First-principles data

crystal & symmetry & system & theory & result \\
\hline
tetragonal Mg$_4$CuGa & I422, tetragonal & (100) biaxial strain, ε = -3% & PET-MAD-S 1.6 (machine-learned potential) & strain energy per atom 9.635 meV per atom; average in-plane stress (tensile positive) -2.950 GPa \\
trigonal ZrTiSnS$_6$ & P3m1, trigonal & -1% uniaxial deformation along [11-20] & rVV10 & σ (uniaxial, tension positive) -1.217 GPa \\
orthorhombic LaRu$_2$Ge$_2$N & Fmmm, orthorhombic & - & DFT-HSE06 & calculated band gap E$_g$ 0.00 eV \\
Ba2MgO3 & Immm & - & DD-r²SCANH & calculated lowest direct bandgap 4.330 eV \\